First-principles data

formula & space group & case & method & remark & result \\
\hline
In at the [-111] Σ13 (431) symmetric tilt grain boundary in bcc Mo & - & substituting for Mo 2.9 Å from the boundary plane, one solute atom per 1.01 nm² & r2SCAN & this method missed its lab check & segregation energy from a substitutional site in bulk Mo (negative if bound) -0.01 eV \\
perovskite-type SrTiO3 in which sodium replaces 2 of the strontium atoms and tantalum replaces 2 of the titanium atoms in 8 formula units & - & one quasi-random cell, stress-free, space group Cm & r2SCAN+rVV10 & not checked against measurements & mean bond length of Na 2.710 Å; shortest bond of Na 2.453 Å; effective coordination number of Na 10.3; largest displacement of Na from its ideal site 0.16 Å; mean bond length of Sr 2.701 Å; shortest bond of Sr 2.550 Å \\
amorphous Ga-Zn-O with Ga:Zn = 1:5 & - & O atom (neighbours Zn at 1.87 Å (which has 4 O), Zn at 1.92 Å (5 O), Zn at 1.92 Å (4 O), Zn at 2.08 Å (5 O)), defect-free, quenched sample 4, 1 eV broadening, energy scale calibrated to ZnO's measured peak & LAK with a full core hole on r2SCAN geometries & not checked against measurements; a learned potential made the glass & peak cross-section of the O K-edge absorption (1st of 4 peaks) 1.06 Mb; peak cross-section of the O K-edge absorption (2nd of 4 peaks) 0.85 Mb; peak cross-section of the O K-edge absorption (3rd of 4 peaks) 0.51 Mb; peak cross-section of the O K-edge absorption (4th of 4 peaks) 0.51 Mb \\
SiH3Cl* → SiH3* + Cl* on I-precovered, Si-terminated TaSi2(10-12) (6.5 I/nm²) & - & 1.53 nm² cell & optB88-vdW//rev-vdW-DF2 & the same calculation in rev-vdW-DF2 missed its lab check on clean surfaces' barriers; the barrier may be far too high, as the path may not begin at the reactant's lowest pose; the surface itself rearranges; the search may have missed a lower arrangement of the layer & energy of the transition state relative to the gas-phase reactant 1.57 eV \\
zinc-blende CdTe & F-43m & Ti on Cd's site, in its lowest form at each charge & DD-r2SCAN & not checked against measurements & transition level above valence band (+1/0) 0.80 eV; pressure coefficient of the transition level's height above the valence band (+1/0) -5 meV/GPa; pressure coefficient of the transition level's depth below the conduction band (+1/0) 89 meV/GPa \\
a-In–Ga–Zn–O with cation ratio In:Ga:Zn = 1:1:2 & - & O atom (bonded to 1 In and 2 Ga; 3.37 Å from the defect) at an O vacancy holding one H (charge +1; as H on metal; the missing O was bonded to 2 Ga and 1 Zn; nearest metals Ga at 1.8 Å, Zn at 2.2 Å, Ga at 2.9 Å, Zn at 3.1 Å and Zn at 3.2 Å) & HSE06 on r2SCAN geometries & such values missed their lab check; a learned potential made the glass; includes a lasting rearrangement of the glass & quadrupole coupling C_Q of ¹⁷O 6.92 MHz \\
clean rutile SnO2(110) & - & ordered monolayer of the alcohol C8H18O (R-OH → RO* + H*, R = octyl, H* on a surface anion) & r2SCAN+rVV10 on rev-vdW-DF2 geometries & not checked against measurements; sensitive to the slab's thickness; a small difference, which magnifies errors & reaction energy per added molecule (on going from 2.33 to 3.11 per nm², negative if favourable) -2.0 eV \\
N dangling bond + H, backed by two Si, near the interface of Si3N4 on polar GaN faces & - & 3.4 Å into the amorphous Si3N4 from interface 2, the N face, (000-1), of GaN against Si3N4 & HSE06 & one site in one model; a lower structure may be missing; not checked against measurements & passivation reaction energy (negative if exothermic) exchanging atoms with H2 molecules (Fermi level at mid-gap of GaN) -2.15 eV \\
interfacial Si in the Mo(110)/N-TaN(0001) coincidence interface (N-terminated TaN, WC structure type) & - & substituting for Mo 3.1 Å from the interface plane, one solute atom per 1.05 nm², matched at 15:14 surface cells, rotated by 0.4°, TaN strained by 1.4% and -0.7% & r2SCAN & not checked against measurements; an idealized interface, with no sites tried inside the TaN & segregation energy from a substitutional site in bulk Mo (negative if bound) -0.29 eV \\
bare Ir(111) & - & ordered monolayer of the phosphonic acid C18H39O3P (R-PO(OH)2 → RPO3* + H2, R = octadecyl) & BEEF-vdW on rev-vdW-DF2 geometries & not checked against measurements; a thicker slab probably binds a little more strongly; a small difference, which magnifies errors & reaction energy per added molecule (on going from 3.93 to 4.49 per nm², negative if favourable) 0.3 eV; reaction energy per added molecule (on going from 4.49 to 5.24 per nm², negative if favourable) -1.8 eV \\
non-polar orthorhombic (Pbcn) HfO2 with N on 3.12% of the anion sites and compensating vacancies on 1.56% of the O sites & - & clamped to the polar phase's (111) plane at +2% biaxial strain, in its own lowest orientation, Hf32O61N2 cell & HSE06 on r2SCAN+rVV10 geometries & not checked against measurements & theoretical band gap (counting any defect levels) 4.96 eV \\
wurtzite ZnO & - & point defect Mo_Zn, charge +2, spin 1, about C3v symmetry, nucleus: O with 4 Zn at 1.92 to 1.99 Å, 4.35 Å from the atom with the most spin, mean of 6 alike & DD-PBE0 on HSE06 geometries & - & isotropic ¹⁷O hyperfine coupling a -1.00 MHz; axial ¹⁷O hyperfine coupling b (A∥ = a + 2b) -0.26 MHz; quadrupole coupling eQVzz/h of ¹⁷O -0.57 MHz; net spin on the atom (in its Voronoi cell) 0.002 electrons \\
zinc-blende InP & F-43m & interstitial P, net spin 1 μB at charge 0 and 0 μB at charge -1 & HSE06 & - & mass-weighted displacement ΔQ between the charge states (0/-1) 7.97 amu^½ Å; largest displacement of an atom between the charge states (0/-1) 0.40 Å \\
diamond cubic Si & Fd-3m, no. 227 & point defect Rh_Si, neutral, 1 unpaired electron & HSE06 & rough, as its electronic state depends on the k-points & on-site force constant of Rh (softest direction) 13.1 eV/Å²; on-site force constant of Rh (intermediate direction) 13.1 eV/Å²; on-site force constant of Rh (stiffest direction) 16.2 eV/Å² \\
a Ga dangling bond (backed by three N) with added Br near the interface of SiO2 on the polar faces of GaN & - & 0.7 Å into the GaN from interface 1, the Ga face, (0001), of GaN against SiO2 & r2SCAN & one site in one model; one charge is only metastable; a lower structure may be missing; the passivant also bonds to other atoms; the passivant doesn't stay bonded at the defect; the defect moves or rebonds away from this site; a nearby site is lower; a lower state of another sort isn't counted; the same calculation in HSE06 missed its lab check & transition level above valence band of GaN (+1/0) -0.02 eV \\
H3PO4-mediated Si–N bond breaking with H3O⁺ participation in the Si(NH2)2F-NHSiH3 cluster model of SiN_x in aqueous media & - & 3 further explicit waters, etchant at 1 mol/L, its parts already together, associative path & PBE0-D3(BJ)/SMD//B3LYP-D4 & this method missed its lab check; in ωB97M-V/SMD it lies below a neighboring minimum, so is no barrier from that side & Gibbs energy of the first transition state relative to the separated reactants (Si-O forms, 25 °C) -8.3 kJ/mol \\
P-3m1 hexagonal La2O3 (11-20) film, free-standing, 8 cation layers & - & indexed on a 3.9 × 3.9 × 6.1 Å cell, with 2 H2O taken up on each face per 41 Å² cell & r2SCAN+rVV10 & this method missed its lab check & surface energy (mean of both faces, relative to the crystal and free H2O at 0 K) -0.03 J/m²; energy change from the bare film (per H2O taken up, negative if favorable) -1.730 eV \\
OH-terminated α-Al2O3(0001) with 15.3 bridging OH nm⁻² & - & band of the umbrella of CH3 bonded to Si (3 modes per cell) at the reacting site before the step O-SiMe3* + TiCl4 → O-TiCl3* + SiMe3Cl (earlier: SiMe3(NMe2) binds at O-H and loses NMe2 as HNMe2), 1.4 nm² cell & rev-vdW-DF2 & such values missed their lab check in r2SCAN+rVV10 & harmonic wavenumber (intensity-weighted mean) 1217 cm-1 \\
3C-SiC & F-43m & Au on Si's site, 3C polytype, charge +2, spin 1/2, about C3v symmetry, nucleus: C with 4 Si at 1.88 to 1.89 Å, 6.38 Å from the atom with the most spin, mean of 3 alike & r2SCAN on HSE06 geometries & in a test radical the isotropic part was over 25% off the all-electron value & isotropic ¹³C hyperfine coupling a 9.13 MHz; axial ¹³C hyperfine coupling b (A∥ = a + 2b) 2.07 MHz \\
tetragonal Ti2CN & I41/amd, no. 141 & migration of the rhenium interstitial, an ordered alloy & PBEsol on r2SCAN geometries & not checked against measurements & migration barrier (along [100]) 1.24 eV; migration barrier (in all three dimensions) 1.45 eV; solution energy at the highest saddle (against bulk Re) 11.26 eV \\
wurtzite GaN & P63mc, no. 186 & B_Ga–N_i pair, charge +3, Cs symmetry, local vibrational mode: the 7th highest of 13, mostly of atoms other than the defect's N and B, in a phonon gap & r2SCAN & its lab check passed, but had no case like this & harmonic wavenumber 517 cm-1; harmonic wavenumber (¹⁵N in place of ¹⁴N at the defect's N) 516 cm-1; harmonic wavenumber (¹⁵N in place of ¹⁴N at an N 1.46 Å from the defect's B) 508 cm-1 \\
amorphous In-Ga oxide (In:Ga = 2:1) & - & H atom (neighbours Ga at 1.60 Å (which has 3 O), Ga at 2.05 Å (4 O); nearest O at 2.52 and 2.68 Å) at an O vacancy holding one H (charge 0; as H on metal; the missing O was bonded to 2 In and 2 Ga; nearest metals Ga at 1.9 Å, Ga at 2.1 Å, In at 2.2 Å, In at 2.6 Å and Ga at 3.4 Å) & LAK on r2SCAN geometries & a learned potential made the glass; the structure isn't a minimum in HSE06; it may ionize in a larger cell; this form is never the stable one in HSE06 & net s spin on the atom (in its PAW sphere) 0.006 electrons \\
O vacancy with added H and F near the a-Al2O3/a-SiO2 interface & - & 0.6 Å into the amorphous Al2O3 from interface 1 & HSE06 & one site in one model; includes a wider rearrangement of the stack; not checked against measurements & binding energy (positive if bound) relative to a free H atom and a free F atom (Fermi level at mid-gap of amorphous Al2O3) 8.42 eV \\
pristine (110) facet of Cu & - & ordered monolayer of the carboxylic acid C11H5F17O2 (R-COOH → RCOO* + ½ H2, R = 1H,1H,2H,2H-perfluorodecyl), 3.19 molecules per nm², 2 per cell & optB88-vdW on rev-vdW-DF2 geometries & not checked against measurements; a thicker slab binds a little more weakly & reaction energy per molecule (from the uncoated surface and the gas, negative if favourable) -2.20 eV \\
luzonite Ga3AlAs4 & P-43m & Ta on Ga's site, an ordered alloy & DD-RSH-CAM & spin-orbit coupling matters here, and is left out; less sure for a partly filled d or f shell & transition level above valence band (+1/0) 0.72 eV; transition level below conduction band (+1/0) 1.17 eV \\
m-ZrO2 & - & substitutional vanadium impurity at the zirconium site, charge +2, spin 1/2, about C1 symmetry, nucleus: Zr with 7 O at 2.01 to 2.32 Å, 2.15 Å from the atom with the most spin & r2SCAN on HSE06 geometries & a lower, rearranged state exists & net spin on the atom (in its Voronoi cell) -0.013 electrons \\
hexagonal 2H-MoTe2 (P63/mmc) with Mo sites 2% occupied by V (2.6×10²⁰ dopants/cm³) & - & bulk layered crystal, periodic array of neutral dopants, at the undoped r2SCAN+rVV10 lattice & r2SCAN on r2SCAN+rVV10 geometries & not checked against measurements & change from spin-orbit coupling in the Fermi level's depth in the band (undoped host with as many holes in rigid bands) -0.013 eV \\
pristine Si0.5Ge0.5(100) with buckled dimers in a p(2×2) arrangement & - & C atom (bonded to H and 2 O) of intact adsorbed HCOOH, coverage 0.82 per nm² & r2SCAN on r2SCAN+rVV10 geometries & one random arrangement of the alloy & Bader charge of C (ground state) 1.62 e \\
V_Ga near the SiO2/Al0.25Ga0.75N interface on the polar faces of Al0.25Ga0.75N & - & 5.8 Å into the Al0.25Ga0.75N from interface 1, the metal face, (0001), of Al0.25Ga0.75N against SiO2, at a site bonded to 4 N & HSE06 & one site in one model & net spin moment (charge state -2) 1 μB; shortest distance across the vacancy, N-N (charge state -2) 3.50 Å; largest Hirshfeld spin of one atom, on N (charge state -2) 0.75 μB \\
N2H4(ads) → NH2NH(ads) + H(ads) on Rh(111) at a F precoverage of 11.9 nm⁻² & - & 1.01 nm² cell & harmonic transition-state theory on optB88-vdW//rev-vdW-DF2 & the same calculation in rev-vdW-DF2 missed its lab check on clean surfaces' barriers; a lower path, on which other bonds change too, may exist; any barrier to entering the layer is left out & log10 of the reaction probability per collision from the gas (300 °C, if the layer doesn't block it) 0.0 \\
pristine (111) facet of Pt & - & ordered monolayer of the phosphonic acid C10H6F17O3P (R-PO(OH)2 → RPO3H* + ½ H2, R = 1H,1H,2H,2H-perfluorodecyl), 3.75 molecules per nm², 1 per cell & rev-vdW-DF2 & - & number of gauche bonds in the tails 0 per cell; mean number of bonds to the surface 2 per molecule; mean bond length from the molecule's O to the surface's Pt 2.16 Å \\
amorphous Ga-Zn-O with Ga:Zn = 5:1 & - & O atom (bonded to 2 Ga and 1 Zn at 1.83 to 2.07 Å), defect-free, quenched sample 3 & r2SCAN & such values missed their lab check; a learned potential made the glass & quadrupole coupling C_Q of ¹⁷O 4.74 MHz; field-gradient asymmetry η 0.65 \\